crystal	case	method	remark	adsorption energy of the reactant before it reacts (negative values mean binding) [eV]	product energy referenced to the separated reactants [eV]
otherwise H-passivated Si(001)-2×1 surface	reaction SiH2I2(g) → SiH2I* + I* (dissociative adsorption) at the two atoms of one dimer (bare Si and bare Si), surface supercell of 2.36 nm²	rev-vdW-DF2//r2SCAN+rVV10	not checked against measurements	-0.65	-2.59